Simulation summary

formula, case, method, remark, shortest bond from adsorbate N to surface Al [Å]
SiH(NMe2)3 adsorbed on bare NiAl(110), "adsorbed without dissociation, 1.08/nm²", rev-vdW-DF2, "at best metastable, as a reacted form is lower in r2SCAN+rVV10", 2.32